LaThW2B8 (Amm2, No. 38)
functional: revTPSS
average DOS within approximately ±0.4 eV of the Fermi level: 0.238 states/eV per atom